Calculated properties

[PBEsol] ZrLi5NAs2 [#123]: ρ_calc = 3.588 g cm⁻³, mean NN distance = 2.240 angstrom, cell length a = 5.606 angstrom, lattice parameter c = 4.268 angstrom, Zr-site bond length averaged over the 2 nearest neighbours = 2.134 angstrom
[PBE] CoNbTe2, sheet, biaxially strained in plane by +1%: WF = 4.4 eV